PBEsol run on AgTlGeF6 (F-43m) finished: static dielectric constant κ = 11.0
PBEsol run on Na4SeO5 (I4) finished: static dielectric constant κ = 7.5
PBEsol run on Pb2FeH6 (Fm-3m) (remark: doubtful) finished: static dielectric constant κ = 103.5
PBEsol run on CsLi2Br3 (P-4m2) finished: static dielectric constant κ = 6.0